Calculated properties

When the reaction SnCl4(g) + SiH4(g) → Sn(SiH3)Cl3(g) + HCl(g) is calculated with ωB97X-D3(BJ), the internuclear separation of the reacting Sn–Cl bond in the first reactant is 2.28 Å, the Sn–Cl Mayer bond order in the first reactant (reacting bond) is 1.04, the Hirshfeld partial charge on the Sn atom of the first reactant is 0.56 e, the r(H-Si) for the reacting bond of reactant 2 is 1.48 Å and the Mayer bond order in reactant 2 of the H–Si bond involved in the reaction is 0.96.